Simulation summary

Q: What does RPBE at r2SCAN's lattice give for the complex formed by an interstitial oxygen atom and an interstitial carbon atom in Si (defect charge +1, Cs point symmetry)?
A: The average C–Si bond length (3 bonds of the defect C, 64-site supercell, single k-point) is 1.807 Å and the average O–Si bond length (2 bonds of the defect O, 64-site supercell, single k-point) is 1.781 Å.

Task: estimate the PBEsol at r2SCAN's lattice result for carbon incorporated on the nitrogen sublattice in sinoite (Si2N2O) (charge state 0, C1 symmetry).
Answer: average C–Si bond length over 3 bonds to the defect C 1.805 Å